At the r2SCAN+U, scaled to measurement level, CaLaMgSbO6 in Pc shows an energy of Mn²⁺'s emission from r2SCAN+U of 1.84 eV. At the r2SCAN+U, scaled to measurement level, Ba3SrCa2W2O12 in P1 shows an energy of Mn²⁺'s emission from r2SCAN+U of 1.86 eV. According to r2SCAN+U, scaled to measurement, AgZn2F5 in Cmcm has an energy of Mn²⁺'s emission from r2SCAN+U of 2.11 eV. According to r2SCAN+U, scaled to measurement, Mg2ZnSe2S in Cmc21 has an energy of Mn²⁺'s emission from r2SCAN+U of 2.29 eV. According to r2SCAN+U, scaled to measurement, α-MgSO4 has an energy of Mn²⁺'s emission from r2SCAN+U of 1.95 eV. According to r2SCAN+U, scaled to measurement, Cd2SiS4 in I-4 has an energy of Mn²⁺'s emission from r2SCAN+U of 2.06 eV. According to r2SCAN+U, scaled to measurement, Mg4TeSe3 in Pmn21 (ion: Mn2+, site: Mg) has an energy of Mn²⁺'s emission from r2SCAN+U of 2.306 eV. According to r2SCAN+U, scaled to measurement, Mg2InTaO6 in R3 has an energy of Mn²⁺'s emission from r2SCAN+U of 1.83 eV. According to r2SCAN+U, scaled to measurement, Rb2ZnAlF7 in Imma has an energy of Mn²⁺'s emission from r2SCAN+U of 2.30 eV. At the r2SCAN+U, scaled to measurement level, MgZn3S4 in P-43m shows an energy of Mn²⁺'s emission from r2SCAN+U of 2.20 eV. According to r2SCAN+U, scaled to measurement, normal spinel MgIn2S4 has an energy of Mn²⁺'s emission from r2SCAN+U of 2.29 eV. At the r2SCAN+U, scaled to measurement level, TlCaBr3 in Cmcm shows an energy of Mn²⁺'s emission from r2SCAN+U of 2.13 eV. According to r2SCAN+U, scaled to measurement, Mg5CdS6 in C2/m has an energy of Mn²⁺'s emission from r2SCAN+U of 1.84 eV. According to r2SCAN+U, scaled to measurement, CaLa2GeO6 in P21/c has an energy of Mn²⁺'s emission from r2SCAN+U of 1.89 eV. At the r2SCAN+U, scaled to measurement level, K2BaMg(PO4)2 in P-3m1 shows an energy of Mn²⁺'s emission from r2SCAN+U of 2.15 eV. According to r2SCAN+U, scaled to measurement, Ca6ZrO8 in Fm-3m has an energy of Mn²⁺'s emission from r2SCAN+U of 2.04 eV.